Mo (Im-3m), random substitution of molybdenum by copper, N_defects/N_sites = 6.0/100; GGA-PBEsol; density: 10.4 g/cm³; volume change from the perfect crystal with as many sites (uncertain by 0.5 points or more): -1.2 %
Al3Ru2 (I4/mmm), random substitution of aluminum by ruthenium, starting from ferromagnetic order, with defects on 10% of aluminum positions, or 6.0 out of 100 sites in the crystal; GGA-PBEsol; density: 7.51 g/cm³; volume change from the perfect crystal with as many sites (uncertain by 0.5 points or more): 0.2 %
Al3Sc (Pm-3m), randomly placed Zn atoms on Al sites, 12.0 per 100 lattice sites, or 16% of the Al sites; GGA-PBEsol; density: 3.59 g/cm³; volume change from the perfect crystal with as many sites (uncertain by 0.5 points or more): -1.4 %
polar Pca2₁ ZrO2 with cation-site fractions of 6.25% Ca and 12.5% Nb, fully relaxed Zr26Nb4Ca2O64 supercell, one special quasi-random structure; r²SCAN+rVV10; density: 5.889 g/cm³; effective polar phonon frequency: 287 cm-1
P21/c Hf0.5Zr0.5O2 with 6.25% of the cations replaced by Sr and 6.25% by W, fully relaxed Hf14Zr14Sr2W2O64 supercell, one special quasi-random structure; r²SCAN+rVV10; density: 7.909 g/cm³; effective polar phonon frequency: 327 cm-1
Ru50Nb50 (amorphous), quenched from the melt; GGA-PBEsol (remark: a learned potential made the glass); density: 10.1 g/cm³
Ru (P63/mmc), random substitution of ruthenium by niobium, N_defects/N_sites = 6.2/100; GGA-PBEsol; density: 12.4 g/cm³; volume change from the perfect crystal with as many sites (uncertain by 0.5 points or more): 2.0 %
Cu (Fm-3m), random substitution of copper by bromine, N_defects/N_sites = 5.8/100; GGA-PBEsol; density: 8.94 g/cm³; volume change from the perfect crystal with as many sites (uncertain by 0.5 points or more): 6.3 %
Al (Fm-3m), random substitution of aluminum by indium, N_defects/N_sites = 5.8/100; GGA-PBEsol; density: 3.16 g/cm³; volume change from the perfect crystal with as many sites (uncertain by 0.5 points or more): 3.8 %
solid Fe(C17H29)(C17H23) (C17H29 has SMILES CC(C)(C)c1cc(C(C)(C)C)[c-](C(C)(C)C)c1, C17H23 has SMILES CC(C)(C)c1c[c-](C(C)(C)C)c2ccccc12), crystal of discrete molecules packed in P21/c, 4 f.u. in the primitive cell; rev-vdW-DF2; density: 1.190 g/cm³; lattice constant along the unique axis: 15.102 Å